{"formula": "SiHF2* → SiHF* + F* on the Si/Ti-terminated C54-TiSi2(131) surface (lattice parameters a < b < c)", "xc": "optB88-vdW//rev-vdW-DF2", "remark": "not checked against measurements", "energy of reaction with all species adsorbed separately [eV]": -0.38}
{"formula": "reaction Mo(PhEt)* + O* → Mo* + cyclo[C(CH2CH3)(O)CHCHCHCHCH]* on Mo(321)", "case": "PhEt: ethylbenzene", "xc": "RPBE//rev-vdW-DF2", "remark": "this method puts whole depositions too far uphill", "energy of reaction with all species adsorbed separately [eV]": 1.46}
{"formula": "reaction Rh(C2H4)2(acac)* → Rh(C2H4)(acac)* + C2H4* on Rh(111)", "case": "acac: acetylacetonate", "xc": "rev-vdW-DF2", "remark": "this method puts whole depositions too far uphill", "energy of reaction with all species adsorbed separately [eV]": -0.13}
{"formula": "reaction Ru(Me-amd)(CO)2* → Ru(Me-amd)(CO)* + CO* on Ru(10-11)", "case": "Me-amd: N,N'-dimethylacetamidinate", "xc": "rev-vdW-DF2", "remark": "this method puts whole depositions too far uphill; close to its periodic image, so may depend on the cell's size", "energy of reaction with all species adsorbed separately [eV]": -0.30}
{"formula": "otherwise adsorbate-free Si(001)-(2×1) capped by one monolayer of Ge", "case": "reaction SiHCl* → SiH* + Cl* (decomposition of an adsorbed fragment; the group's Cl moves to a surface Ge atom that is three or more bonds from its site) bridging neighbouring atoms of two dimers in one row (Ge and Ge), 2.36 nm² cell", "xc": "rev-vdW-DF2//r²SCAN+rVV10", "remark": "not checked against measurements; a state with two lone dangling bonds may have a lower, spin-polarized form; the initial surface has a lower form", "reaction energy, E(products) − E(reactants) [eV]": -0.07}
{"formula": "transfer of hfac from adsorbed SiOC(CF3)(CHC(CF3)(O)) to the Cu(111) surface to leave an adsorbed Si atom", "case": "hfac: hexafluoroacetylacetonate", "xc": "RPBE//rev-vdW-DF2", "remark": "not checked against measurements", "energy of reaction with all species adsorbed separately [eV]": -0.01}
{"formula": "the reaction TiCp(NH)Cl2* → TiCpCl2* + NH* on N/Ti-terminated TiN(100)", "xc": "rev-vdW-DF2", "remark": "this method puts whole depositions too far uphill", "energy of reaction with all species adsorbed separately [eV]": 0.63}
{"formula": "elementary step CH2NH2* → CH2* + NH2* over the Si termination of hexagonal MoSi2(10-11)", "xc": "RPBE//rev-vdW-DF2", "remark": "not checked against measurements; the surface itself rearranges", "energy of reaction with all species adsorbed separately [eV]": -1.16}
{"formula": "otherwise H-covered GaN(0001)", "case": "reaction NH2* + H* → NH* + H2(g) (elimination from an adsorbed fragment; the group's H leaves with the other site's H) at two neighbouring top atoms (Ga-NH2 and Ga-H), H on three top atoms in four, 1.05 nm² cell", "xc": "HSE06-D3(BJ)//r²SCAN+rVV10", "remark": "not checked against measurements; the surface rearranged as it relaxed", "ΔE to the non-interacting products (reaction energy) [eV]": 1.56, "surface reaction energy excluding product desorption [eV]": 1.33, "desorption energy of the gaseous product [eV]": 0.23}
{"formula": "decomposition of adsorbed CHC to adsorbed CH and adsorbed atomic carbon on Al/Rh-terminated RhAl(110)", "xc": "optB88-vdW//rev-vdW-DF2", "remark": "not checked against measurements", "energy of reaction with all species adsorbed separately [eV]": 1.45}
{"formula": "surface reaction TaBr5(ads) + SiH3(ads) → TaBr4(ads) + SiH3Br(ads) on Si-terminated TaSi2(10-12)", "xc": "RPBE//rev-vdW-DF2", "remark": "this method puts whole depositions too far uphill", "energy of reaction with all species adsorbed separately [eV]": 0.02}
{"formula": "amorphous Al2O3", "case": "reaction Al-O + H2S → Al-SH + H-O of one molecule with one Al-O bond, at one 1.82 Å bond picked as typical, with the attacked Al bonded to 5 O, and the leaving O to 3 Al at angles of 118° and 132° to the bond", "xc": "rev-vdW-DF2 on r²SCAN+rVV10 geometries", "remark": "the same calculation in r2SCAN+rVV10 missed its lab check on reaction energies; a learned potential made the glass; other bonds change too; the search is unsure in glasses with a metal; the attacked bond doesn't fully break; includes a lasting rearrangement of the glass", "E(product) − E(empty glass) − E(free molecule) [eV]": 3.15}
{"formula": "bare W(110) surface", "case": "reaction Hf(OtBu)4 → C16H35HfO4* + H* (by C-H scission; Hf(OtBu)4 = tetrakis(tert-butoxo)hafnium) at a full inhibitor layer of acetic acid (bound by AcOH → C2H3O2* + ½ H2; 7.4 per nm²), less one molecule per cell,, 1.48 nm² cell", "xc": "optB88-vdW//r²SCAN+rVV10", "remark": "not checked against measurements", "ΔE, separated reactants → adsorbed products [eV]": 2.37}
{"formula": "surface reaction NH3* → NH2* + H* on the Si-terminated PtSi(011) surface (axes b < a < c)", "xc": "RPBE//rev-vdW-DF2", "remark": "not checked against measurements", "energy of reaction with all species adsorbed separately [eV]": -0.65}
{"formula": "CH3CH(CH)NC(CH3)NCH(CH)CH3* → CH3CH(C)NC(CH3)NCH(CH)CH3* + H* on Co(0001)", "xc": "optB88-vdW//rev-vdW-DF2", "remark": "not checked against measurements", "energy of reaction with all species adsorbed separately [eV]": -0.09}
{"formula": "vitreous HfSiO4", "case": "reaction Hf-O + H2O → Hf-OH + H-O of one molecule with one Hf-O bond, at one 2.01 Å bond picked for a low transition state, with the attacked Hf bonded to 6 O, and the leaving O to 1 Si and 1 Hf at an angle of 103° to the bond", "xc": "r²SCAN on r²SCAN+rVV10 geometries", "remark": "the same calculation in r2SCAN+rVV10 missed its lab check on reaction energies; a learned potential made the glass; other bonds change too; the search is unsure in glasses with a metal; the attacked bond doesn't fully break", "E(product) − E(empty glass) − E(free molecule) [eV]": -1.25}